Computed values

r2SCAN predicts that Mo3TiC2Sn2 in P3m1 (on the lattice of Nb3TiC2Sn2) has a bulk resistivity at room temperature of 51 micro-ohm cm.

PBEsol gives cubic zirconium nitride (under biaxial strain of +3% in the (111) plane, other dimensions fixed) a bulk resistivity at room temperature of 15 micro-ohm cm. Experimentally, unstrained ZrN (fcc, Fm-3m) has a resistivity of 21 μΩ cm.

PBEsol gives rhombohedral Zr2RuAl3 in R-3m, no. 166 a bulk resistivity at room temperature of 59 micro-ohm cm.

r2SCAN gives hexagonal Cu3Sn in P63/mmc, no. 194 a bulk resistivity at room temperature of 7 micro-ohm cm. In the lab, Cu3Sn (phase not stated) shows a resistivity of 8.93 μΩ cm (298 K).